{"formula": "trigonal AcNiReO6", "sg": "P312", "xc": "r2SCAN+U", "electric field gradient (EFG) Vzz at nickel nuclei [×10²¹ V/m²]": 0.136, "EFG asymmetry parameter η at the Ni site": 0.00, "magnitude of the Ni quadrupole coupling constant [MHz]": 0.531, "highest NQR transition frequency for Ni [MHz]": 0.266, "electric field gradient (EFG) Vzz at actinium nuclei [×10²¹ V/m²]": -9.49, "EFG asymmetry parameter η at the Ac site": 0.00}
{"formula": "rhombohedral SrAuAl4Ge2", "sg": "R-3m", "xc": "DFT-r2SCAN", "free-carrier plasma energy without interband screening [eV]": 3.35, "unscreened plasma energy (minimum over polarisation directions) [eV]": 2.64, "lowest volume plasmon energy Ep [eV]": 13.97, "solar absorptance at zero transmittance [%]": 56, "daylight transmission at 10 nm thickness [%]": 29, "spectral extent of optical hyperbolicity [eV]": 0.00}